With DFT (r2SCAN), we obtain for a neutral H vacancy in ZrNiH3 in Cmcm (site 8f at 0 0.31 0.5, H-rich) a ΔEf without atomic relaxation of 0.65 eV and a change in total magnetic moment of 0.0 Bohr magnetons.